First-principles data

Task: estimate the r²SCAN result for a neutral indium-on-phosphorus antisite (In(P)) in In2PSb (space group P-4m2, tetragonal) (32-atom cell, from the pure elements) (remark: doubtful: it includes the strain energy of another functional's geometry).
Answer: defect formation enthalpy ΔH_f 2.20 eV

Q: What does PET-OMat-S (machine-learned potential) give for a neutral zirconium-on-hafnium antisite (Zr(Hf)) in ZrHfO4 (space group P-4m2, tetragonal) (24-atom cell, from the pure elements)?
A: The defect formation enthalpy ΔH_f is 0.27 eV.

Q: What does r²SCAN give for a neutral actinium vacancy (V(Ac)) in AcH2 (space group Fm-3m, cubic) (48-atom cell, H-rich)?
A: The defect formation enthalpy ΔH_f is 1.00 eV.

Task: estimate the LDA result for a neutral sulfur-on-selenium antisite (S(Se)) in Ge3SSeTe (space group Cm, monoclinic) (24-atom cell, from the pure elements) (remark: doubtful: it includes the strain energy of another functional's geometry).
Answer: defect formation enthalpy ΔH_f -0.13 eV

Task: estimate the PET-OMat-S (machine-learned potential) result for a neutral sulfur-on-selenium antisite (S(Se)) in a sheet of HfSSe (36-atom cell, from the pure elements).
Answer: defect formation enthalpy ΔH_f -0.38 eV

Q: What does r2SCAN+D3(BJ) give for a neutral Se vacancy (site 3 of 4) in WMo3Se8 (space group P-6m2) (36-atom cell, from the pure elements)?
A: The defect formation enthalpy ΔH_f is 3.19 eV.

Q: What does GGA-PBE give for a neutral tin vacancy (V(Sn)) in Sn2Si3Ge5 (space group I-4m2, tetragonal) (30-atom cell, from the pure elements)?
A: The defect formation enthalpy ΔH_f is 2.00 eV.

Task: estimate the GGA-PBEsol result for neutral oxygen in an interstitial position (O(i)) in WTi3Si8 (space group C2, monoclinic) (36-atom cell, from the pure elements).
Answer: defect formation enthalpy ΔH_f -0.69 eV

Task: estimate the SevenNet-0 (machine-learned potential) result for a neutral Ag vacancy in Au3Ag (space group C2/m) (36-atom cell, Au-rich).
Answer: defect formation enthalpy ΔH_f 0.31 eV

Q: What does SevenNet-l3i5 (machine-learned potential) give for a neutral C vacancy in bct C (space group I4/mmm) (32-atom cell, from the pure elements)?
A: The defect formation enthalpy ΔH_f is 4.97 eV.
Experiment gives C (graphite, P63/mmc) a vacancy formation energy of 7 eV (experimental estimate).

Q: What does GGA-PBE give for neutral carbon in an interstitial position (C(i)) in fcc Ag (27-atom cell, from the pure elements) (remark: doubtful)?
A: The defect formation enthalpy ΔH_f is 3.99 eV.

Task: estimate the PBE+D3(BJ) result for a neutral nitrogen interstitial (N(i)) in Ge3Si3N8 (space group P-6, hexagonal) (28-atom cell, from the pure elements) (remark: doubtful: it includes the strain energy of another functional's geometry).
Answer: defect formation enthalpy ΔH_f 4.73 eV

Q: What does GGA-PBEsol give for a neutral C vacancy (next to 4 C) in SiC3 (space group R3m) (under -0.75% of biaxial strain in the (0001) plane ({111} on the underlying cubic axes), 28-atom cell, Si-rich)?
A: The defect formation enthalpy ΔH_f is 4.79 eV.

Task: estimate the SevenNet-l3i5 (machine-learned potential) result for a neutral oxygen vacancy (V(O)) (site 5 of 5) in coesite (SiO2) (24-atom cell, O-rich).
Answer: defect formation enthalpy ΔH_f 5.72 eV

Q: What does GGA-PBE give for a neutral oxygen vacancy (V(O)) (site 2 of 2) in Al3GaO6 (space group R3, rhombohedral) (40-atom cell, from the pure elements) (remark: doubtful: it includes the strain energy of another functional's geometry)?
A: The defect formation enthalpy ΔH_f is 6.39 eV.

Q: What does r²SCAN give for a neutral silicon vacancy (V(Si)) (site 2 of 3) in Si4GeSn3 (space group Cm, monoclinic) (32-atom cell, from the pure elements) (remark: doubtful: it includes the strain energy of another functional's geometry)?
A: The defect formation enthalpy ΔH_f is 1.89 eV.

Task: estimate the PBE+D3 result for a neutral zinc vacancy (V(Zn)) (site 3 of 3) in Zn3HgSe2Te2 (space group Pmm2, orthorhombic) (32-atom cell, from the pure elements) (remark: doubtful: it includes the strain energy of another functional's geometry).
Answer: defect formation enthalpy ΔH_f 2.28 eV

Q: What does GGA-PBEsol give for a neutral zirconium-on-tungsten antisite (Zr(W)) in W2Zr3Si3 (space group P63/mcm, hexagonal) (32-atom cell, from the pure elements)?
A: The defect formation enthalpy ΔH_f is -0.49 eV.

Q: What does PET-OMat-S (machine-learned potential) give for a neutral germanium-on-hafnium antisite (Ge(Hf)) in HfGeO4 (space group C2/c, monoclinic) (24-atom cell, from the pure elements)?
A: The defect formation enthalpy ΔH_f is 8.08 eV.

Q: What does LDA give for a neutral W vacancy (site 1 of 4) in W4S7Se (space group P3m1) (48-atom cell, from the pure elements) (remark: doubtful: it includes the strain energy of another functional's geometry)?
A: The defect formation enthalpy ΔH_f is 6.58 eV.

Task: estimate the GGA-PBE result for a neutral iridium vacancy (V(Ir)) in OsIrLi2O6 (space group R-3, rhombohedral) (40-atom cell, from the pure elements) (remark: doubtful).
Answer: defect formation enthalpy ΔH_f 1.71 eV

Q: What does GGA-PBEsol give for a neutral phosphorus vacancy (V(P)) in ThCr2Si2-type Co2LaP2 (25-atom cell, from the pure elements)?
A: The defect formation enthalpy ΔH_f is 3.35 eV.

Q: What does GGA-PBEsol give for a neutral tin vacancy (V(Sn)) (site 1 of 2) in Si2SnGe (space group Pmm2, orthorhombic) (24-atom cell, from the pure elements)?
A: The defect formation enthalpy ΔH_f is 1.76 eV.

Task: estimate the MACE-MPA-0 (machine-learned potential) result for a neutral magnesium vacancy (V(Mg)) (site 3 of 4) in LaMg7 (space group P4/mmm, tetragonal) (under +2% of biaxial strain in the (001) plane, 64-atom cell, La-rich).
Answer: defect formation enthalpy ΔH_f 0.14 eV